DFT results

[HSE06] Pd4Sn intermetallic [P2/m]: density of states within about 0.4 eV of the Fermi energy = 0.315 states/eV per atom
[PBEsol] La2AlCd intermetallic [Cmmm]: density of states within about 0.4 eV of the Fermi energy = 0.822 states/eV per atom
[HISS] NiCuSn2 intermetallic [P-3m1]: density of states within about 0.4 eV of the Fermi energy = 0.304 states/eV per atom
[PBEsol] Au3BiSe4 (gold bismuth selenide) [I-42m]: density of states within about 0.4 eV of the Fermi energy = 0.560 states/eV per atom, arithmetic mean of the Voigt and Reuss shear moduli = 8.91 GPa, Hill-averaged Young's modulus = 25.58 GPa, second-order elastic constant C11 = 73.24 GPa, second-order elastic constant C12 = 64.81 GPa, second-order elastic constant C13 = 62.95 GPa
[PBEsol] Pt3O8 (platinum oxide) [R-3]: density of states within about 0.4 eV of the Fermi energy = 0.633 states/eV per atom
[r²SCAN] Sc3SiN [P4/mbm]: density of states within about 0.4 eV of the Fermi energy = 0.676 states/eV per atom
[r2SCAN+D3(BJ)] PtAgC4N4 [Cmcm], on the lattice of NiAgC4N4: density of states within about 0.4 eV of the Fermi energy = 0.272 states/eV per atom
[PBEsol] SrFe2PAs [I4mm]: density of states within about 0.4 eV of the Fermi energy = 0.647 states/eV per atom
[TPSS] PtSiGe [Pmn21]: density of states within about 0.4 eV of the Fermi energy = 0.355 states/eV per atom, excess enthalpy over a mechanical mixture of Pnnm PtGe2 and Pnnm PtSi2 = -0.141 meV/atom
[PBEsol] K2PbBiSb [Ima2]: density of states within about 0.4 eV of the Fermi energy = 0.517 states/eV per atom, ω_max(Γ) of the simulation cell = 145.1 1/cm, excess enthalpy over a mechanical mixture of Ibam K2PbSb2 and Ibam K2PbBi2 = 0.975 meV/atom
[LDA] indium(III) antimonide-IV [Cmcm], -1.2% uniaxial strain along [100]: density of states within about 0.4 eV of the Fermi energy = 0.376 states/eV per atom
[r2SCAN+rVV10] Ta2W2S7Se [P3m1]: density of states within about 0.4 eV of the Fermi energy = 0.416 states/eV per atom
[BEEF-vdW] Ta4Zr intermetallic [P-1]: density of states within about 0.4 eV of the Fermi energy = 1.415 states/eV per atom
[PBEsol] Pb4Ir2Pt2C3N [Fmmm]: density of states within about 0.4 eV of the Fermi energy = 0.384 states/eV per atom
[AM05] anti-NiAs-type niobium mononitride: density of states within about 0.4 eV of the Fermi energy = 0.220 states/eV per atom
[HSE06] Zr2Ti3MoC6 (zirconium titanium molybdenum carbide) [P4/mmm]: density of states within about 0.4 eV of the Fermi energy = 0.252 states/eV per atom